Compound	Space group	Method	Volume [Å³/atom]
TaTiC	#156	PET-OMat-S (machine-learned potential)	13.5